Calculated properties

* interstitial H in amorphous In-Zn oxide (In:Zn = 5:1), 174-atom sample no. 3, Fermi level at the conduction band minimum, against ½H2: HISS (remark: a learned potential made the glass; the activation energy is too high, to judge by measurements; corrected for the glass's own relaxation) lowest formation energy plus long-range migration barrier (charge +1) -0.13 eV
* heavily Ge-doped In₂O₃ (Ia-3) with 3.12% substitution on the In sublattice (9.5×10²⁰ cm⁻³), neutral dopant in a periodic supercell, site coordinated by 6 O, undoped r2SCAN lattice parameters, site symmetry -3, without SOC: TASK on r2SCAN geometries (remark: not checked against measurements; another form is close in energy, and other methods may prefer it) number of free electrons per dopant 1
* h-BN-like Al₀.₇₅Sc₀.₂₅N with 18.8% Hf and 6.25% compensating vacancies on the cation sublattice, constrained to be planar, zero external stress, random alloy modelled by one Al₂₄Sc₁₂Hf₉N₄₈ SQS: r²SCAN (remark: not checked against measurements) lattice constant a 3.490 Å, lattice constant c 4.393 Å
* cubic Y₂O₃, Pt replacing Y (PtY), Wyckoff 24d, CN = 6 (O), d_avg = 2.28 Å, μ_i = μ_i(elemental phase): r2SCAN with HSE06 band edges (remark: not checked against measurements) formation energy with Fermi level in mid gap 9.81 eV, most stable charge with Fermi level in mid gap -1 e